{"formula": "YSc3AlN5", "sg": "Cm, monoclinic", "case": "neutral N self-interstitial, 30-atom cell, from the pure elements", "xc": "TPSS", "remark": "doubtful: it includes the strain energy of another functional's geometry", "E_f [eV]": 2.1}
{"formula": "ordered Sb2Se1.5Te1.5", "sg": "P-1, triclinic", "case": "neutral Sb vacancy (next to 2 Se and 4 Te), 30-atom cell, from the pure elements", "xc": "PBEsol+D3(BJ)", "remark": "doubtful: it includes the strain energy of another functional's geometry", "E_f [eV]": 1.8}